{"compound": "corundum (aluminum(III) oxide)", "system": "(F_O + Hᵢ) complex, minimum-energy configuration at every charge state", "method": "r²SCAN", "remark": "not checked against measurements", "P_min (q = -2, E_F at VBM), lowest principal value of the elastic dipole tensor P_ij (P > 0 for expansion) [eV]": 2.8, "intermediate principal value of the elastic dipole tensor (positive = expansive) for charge state -2, Fermi level at the VBM [eV]": 24.2, "elastic dipole tensor, max. principal value (q = -2, E_F at VBM, > 0 for expansion) [eV]": 45.2}
{"compound": "amorphous InGaZnO4 of low density (5.24 g/cm³)", "system": "O atom (bonded to 1 In and 2 Ga; 3.75 Å from the defect) at an O vacancy (charge +2; the missing O was bonded to 1 In and 2 Ga; nearest metals Ga at 1.9 Å, Ga at 2.0 Å, In at 2.6 Å, In at 3.0 Å and Zn at 3.5 Å)", "method": "r²SCAN", "remark": "not checked against measurements; a learned potential made the glass; without the cell's charged background, about 0.2 eV higher per unit of positive charge; with the core hole its sign may differ", "O 1s binding energy shift in the initial-state approximation, relative to the O mean in the pristine film [eV]": 0.16, "O 1s binding energy shift without final-state effects, relative to the same atom in the absence of the defect [eV]": 0.14}
{"compound": "SiHI* → SiI* + H* on the Si-terminated NiSi₂(111) surface", "method": "RPBE//rev-vdW-DF2", "remark": "not checked against measurements", "reaction energy at infinite separation of the adsorbed species [eV]": -0.18}
{"compound": "the reaction CH2CH* → CH2* + CH* on Ru(10-15)", "method": "rev-vdW-DF2", "remark": "this method missed its lab check", "transition-state energy relative to the adsorbed reactant [eV]": 1.04}
{"compound": "Ag at the coincidence interface of Cu(111) with N-terminated TiN(111)", "system": "one solute atom per 0.66 nm², matched at 4:3 surface cells, rotated by 30°, TiN strained by -2.4% and -2.4%", "method": "r²SCAN", "remark": "not checked against measurements; an idealized interface, with no sites tried inside the TiN", "ΔE_seg (free surface) for a solute moving from a bulk Cu substitutional site onto the Cu fracture surface, negative if bound [eV]": -0.58}
{"compound": "single Mo adatom on one layer of pseudomorphic Au on W(110)", "method": "r²SCAN+rVV10", "remark": "the added element's arrangement is assumed", "distance to the closest Au atom at the energetically most favorable site [Å]": 2.72, "vertical distance above the outermost atom of the clean surface, at the minimum-energy site [Å]": 2.06, "q_Bader at the most stable adsorption site [e]": 0.65, "abs(m_s) of the adatom from Hirshfeld partitioning, lowest-energy adsorption site [μ_B]": 4.06}
{"compound": "α-gallium sesquioxide", "space_group": "R-3c", "system": "S_O defect, optimal growth conditions for doping, S at 0 eV and O at -2.1 eV on a chemical-potential scale where the pure elements are 0", "method": "r²SCAN with HSE06 band edges", "remark": "an unsure finite-size correction; not checked against measurements", "E_form at the VBM (q = +6) [eV]": -7.46, "E_form at the VBM (q = +5) [eV]": -6.36}
{"compound": "LiF in its bulk form", "space_group": "Fm-3m", "system": "etch reaction LiF(s) + H(Me2amd)(g) → Li(Me2amd)(g) + HF(g) (Me2amd = N,N'-dimethylacetamidinate)", "method": "HSE06-D3(BJ)//r²SCAN+rVV10", "remark": "only r2SCAN+rVV10 has a lab check's verdict", "overall reaction energy, normalized per atom removed [eV]": 3.50}
{"compound": "hexagonal wurtzite AlN with a cation-site Ti fraction of 2.08% and an anion-site C fraction of 2.08%", "system": "cell and ions relaxed to zero stress, single Al₄₇TiCN₄₇ SQS cell", "method": "HSE", "ε_⊥(0) relative to c at fixed strain": 7.89, "ε_33^S (static)": 9.59}
{"compound": "organosilicate glass (SiCOH) with CH2 as a quarter of its bridges (modelled as Si32C16O48H32)", "system": "one H2O molecule, at one cell's bottleneck, in a ring of 9 Si, 3 C and 6 O atoms, centred 0.74 Å from the nearest atom of the undisturbed glass, closest contact H to H 1.85 Å, at the transition state", "method": "r²SCAN+rVV10", "remark": "the glass is a bond-switching model", "overall charge on the molecule by Bader partitioning [e]": -0.02, "longest intramolecular bond length [Å]": 0.971, "Δr_max of the host atoms [Å]": 1.87, "strain energy of the glass network [eV]": 0.47}
{"compound": "polar orthorhombic (Pca21) HfO2", "system": "(101) film at +2% biaxial strain, uniform polarization reversal with oxygen crossing the cation planes, through Pbcm", "method": "r²SCAN", "remark": "not checked against measurements", "ferroelectric switching energy barrier [meV per formula unit]": 211.9, "half the switched polarization along c [μC cm⁻²]": 72.4}
{"compound": "β-Si3N4", "space_group": "P63/m", "system": "O on N's site next to interstitial O, charge 0, spin 1/2, on the N site with 3 Si at a mean 1.73 Å, about Cs symmetry, nucleus: O with 1 Si at 1.64 Å, part of the defect and with the most spin", "method": "r²SCAN on HSE06 geometries", "remark": "in a test radical the isotropic part was over 25% off the all-electron value", "¹⁷O isotropic hyperfine coupling constant [MHz]": -83.8, "¹⁷O dipolar hyperfine coupling T (A∥ = a_iso + 2T) [MHz]": -101}
{"compound": "SiH₃Cl* → SiH₂Cl* + H* on the Si-terminated NbSi₂(10-12) surface", "method": "harmonic transition-state theory on optB88-vdW//rev-vdW-DF2", "remark": "the same calculation in rev-vdW-DF2 missed its lab check on barriers", "log10 of the forward rate constant in s⁻¹ at 200 °C": 13.0, "log10 of the forward rate constant in s⁻¹ at 300 °C": 13.1, "log10 of the forward rate constant in s⁻¹ at 400 °C": 13.1, "log₁₀(k_−1/s⁻¹), reverse step, per site with θ = 1 for each reacting adsorbate, T = 300 °C": 9.7, "common logarithm of the reaction probability per molecule striking the surface from the gas at 300 °C": 0.0}
{"compound": "oxygen vacancy near the SiO₂/GaN(1-100) interface", "system": "3.5 Å from interface 2 in a-SiO₂, coordinated by 2 Si", "method": "HSE", "remark": "one site in one model; this method missed its lab check", "isotropic 29Si hyperfine splitting constant of the atom bearing the most spin density, in the +1 charge state [MHz]": -1226.7}
{"compound": "a-In-Zn-O (In:Zn = 2:1) containing an H_i defect", "system": "168-atom supercell, sample 4", "method": "r²SCAN", "remark": "a learned potential made the glass; not checked against measurements", "mean energy over all O sites relative to the most stable form found, charge +1 [eV]": 0.98, "σ(E) across all O sites at charge +1 [eV]": 0.42}
{"compound": "CH₂ on Si-terminated hexagonal MoSi₂(10-11)", "method": "rev-vdW-DF2", "remark": "this method missed its lab check", "formation energy relative to CH₄(g) and H₂(g) [eV]": 0.38}
{"compound": "dissociative ionization of gaseous VO(OH) to VO⁺ + OH + 2e⁻ by electron impact", "method": "r²SCAN-D4//ωB97X-D3(BJ)", "remark": "not checked against measurements", "thermochemical threshold at 0 K [eV]": 11.85}
{"compound": "Sn in place of one Rh atom 4.5 Å below the stepped Rh(211) surface", "method": "BEEF-vdW on rescaled rev-vdW-DF2 geometries", "remark": "the same calculation in rev-vdW-DF2 missed its lab check on pure metals", "substitution energy E_sub (Sn from solid α-Sn, Rh to solid Rh) [eV]": -0.49}
{"compound": "hydroxylated monoclinic ZrO2(001), with 7.5 bridging OH per nm²", "system": "surface O atom (bonded to 2 Zr, and to Hf of the adsorbate; 0.3 Å below the adsorbate-free surface's top heavy atom) beside the adsorbed product of the step O-H* + HfCl4 → O-HfCl3* + HCl, coverage 0.93 per nm²", "method": "PBEsol ΔSCF on r²SCAN+rVV10 geometries", "remark": "its lab check passed, but had no case like this; the product may have lower forms", "binding energy E_b of the oxygen 1s level with respect to the vacuum level of the surface without adsorbates (calibrated to one measured line) [eV]": 535.38, "XPS chemical shift of O 1s from the substrate component [eV]": 0.25}
{"compound": "a-SiO₂ slab with 4.1 surface OH per nm²", "system": "reaction O-H* + Ru(EtCp)2 → O-Ru(EtCp)* + EtCpH (Ru(EtCp)2 = bis(ethylcyclopentadienyl)ruthenium) at a full inhibitor layer of (dimethylamino)trimethylsilane (bound by SiMe3(NMe2) + H* → SiC3H9* + C2H7N; 2.8 per nm²), surface cell area 1.45 nm², p = 10 Pa", "method": "transition-state theory on ωB97M-V//r²SCAN+rVV10", "remark": "not checked against measurements; a higher saddle may lie on the way; an unconfirmed saddle; one patch of a glass that a learned potential made; the slab has a lower form; with estimated vibrations", "log10(net TOF / s⁻¹) at 150 °C, without competing reactions": -45.9, "log10(net TOF / s⁻¹) at 250 °C, without competing reactions": -37.8, "log10(net TOF / s⁻¹) at 350 °C, without competing reactions": -32.2}
{"compound": "Cl-terminated Si(100)-(2×1), one Cl per dimer atom, after substituting F for 6.8 Cl per nm²", "system": "reaction Cl(surface) + 1/2 F2(g) → F(surface) + 1/2 Cl2(g), surface unit cell of 1.18 nm²", "method": "RPBE//r²SCAN+rVV10", "remark": "r2SCAN+rVV10 missed its lab check on metals", "cumulative average reaction energy up to this coverage, starting from zero [eV]": -2.02}
{"compound": "the gas-phase reaction In(OiPr)3 → In(OH)(OiPr)2 + propene", "method": "PBE0-D3(BJ)", "remark": "not checked against measurements", "one-step enthalpic barrier at 298 K [kJ/mol]": 242.9, "molar entropy of activation for one step at 298 K and 1 bar [J/(mol K)]": 25}
{"compound": "iridium", "space_group": "Fm-3m", "system": "B diffusing interstitially, B₂H₆/H₂ atmosphere at 1 bar per gas, treated as a dilute solid solution with no compound precipitation", "method": "PBEsol + harmonic transition-state theory on rescaled r²SCAN geometries and vibrations", "remark": "the same calculation in r2SCAN missed its lab check on diffusivities", "log10 permeability in atoms/(m·s) at 100 °C": -17.6, "log10 permeability in atoms/(m·s) at 400 °C": 2.6}
{"compound": "gaseous ScF2", "system": "name: scandium difluoride", "method": "r²SCAN-D4//ωB97X-D3(BJ)", "remark": "not checked against measurements", "vertical IE [eV]": 7.07, "EA_v [eV]": 0.88, "adiabatic electron affinity (AEA) [eV]": 0.90, "VDE of the anion [eV]": 0.95}
{"compound": "abstraction Si(OCH₃)₄(g) + H(g) → Si(OCH₂)(OCH₃)₃(g) + H₂(g)", "method": "ωB97X-D3(BJ)", "S(products) − S(reactants) at 298 K and 1 bar [J/(mol K)]": 31.7, "vibrational zero-point term in Δ_rH [kJ/mol]": -11.3}
{"compound": "amorphous In-Ga-Zn oxide (In:Ga:Zn = 1:3:2)", "system": "Zn atom (bonded to 4 O; to 5 O without the defect; 2.59 Å from the defect) at an O vacancy (charge 0; the missing O was bonded to 2 In, 1 Ga and 1 Zn; nearest metals In at 1.4 Å, Ga at 1.6 Å, In at 2.5 Å, Zn at 2.6 Å and Ga at 3.7 Å)", "method": "HSE06 on r²SCAN geometries", "remark": "such values missed their lab check; a learned potential made the glass", "QCC C_Q for Zn-67 [MHz]": 26.1}
{"compound": "gallium monoarsenide", "space_group": "F-43m", "system": "interstitial hydrogen at an extrinsic stacking fault (ESF) on the (111) plane, net charge +1 e", "method": "HSE06 on r²SCAN geometries (VASP)", "remark": "not checked against measurements; uncertain by about 0.005 eV from the potential step across the fault", "energy of segregation from the guest's lower-energy side of the polar fault to its preferred site within or next to the fault (negative when bound) [eV]": -0.050}
{"compound": "single Sc atom on free-standing graphene with a mono-H-terminated divacancy (4 rim atoms, one H each)", "system": "at the global energy minimum", "method": "r²SCAN+rVV10", "remark": "the spin state depends on the k-mesh", "atomic moment of scandium by Hirshfeld analysis [μ_B]": 0.00, "total spin moment M_tot [μ_B]": 0}
{"compound": "pseudomorphic Ir monolayer on Cu(111)", "method": "r²SCAN+rVV10", "remark": "the added element's arrangement is assumed", "electron work function [eV]": 5.76}
{"compound": "indium-doped P6₃mc ZnO with 2.08% substitution on the zinc sublattice (8.8×10²⁰ dopant atoms/cm³)", "system": "periodically repeated neutral dopants, lattice constants fixed at the undoped r2SCAN values, no SOC", "method": "TASK on r²SCAN geometries", "remark": "not checked against measurements", "Fermi velocity relative to that of the undoped band, corrected for supercell zone folding": 0.98, "fraction of spectral weight remaining in the unfolded band at the Fermi surface (FS) [%]": 91, "contribution of indium orbitals to the band on the Fermi surface (FS) [%]": 7.6, "contribution of the replaced host atom to the band at the Fermi surface before doping [%]": 1.0}
{"compound": "I⁻ production by DEA to gas-phase IrI₃ with IrI₂ as the neutral fragment", "method": "PBE0-D3(BJ)//ωB97X-D3(BJ)", "remark": "not checked against measurements; a ground state's spin is unsure", "thermochemical threshold at 0 K [eV]": -1.50}
{"compound": "gas-phase reaction RhCp(CO)(NMe3) → RhCp(CO) + NMe3", "method": "a collision-limit estimate on ωB97M(2)//PBE0-D3(BJ)", "remark": "not checked against measurements; a ground state's spin is unsure", "log10 of an upper bound on the high-pressure rate constant in s⁻¹ at 200 °C": 1.7, "log10 of an upper bound on the high-pressure rate constant in s⁻¹ at 300 °C": 4.7, "log10 of an upper bound on the high-pressure rate constant in s⁻¹ at 400 °C": 6.9}